Calculated properties

| crystal | space group | system | theory | remark | isotropic ³¹P hyperfine coupling a [MHz] | axial ³¹P hyperfine coupling b (A∥ = a + 2b) [MHz] |
|---|---|---|---|---|---|---|
| β-Si3N4 | P63/m | P on Si's site next to interstitial O, charge 0, spin 1/2, about Cs symmetry, nucleus: P with 1 O at 1.49 Å and 3 N at 1.66 to 1.69 Å, part of the defect, 3.0 Å from the atom with the most spin | HSE06 | the isotropic part lacks core polarization | -0.92 | 0.87 |
| zinc-blende GaP | F-43m | vacancy of P, charge -2, spin 1/2, about C2 symmetry, nucleus: P with 4 Ga at 2.34 to 2.41 Å, 2.41 Å from the atom with the most spin, mean of 2 alike | DD-PBE0 on HSE06 geometries | this charge is never the stable one; the isotropic part lacks core polarization | 81.3 | 10.2 |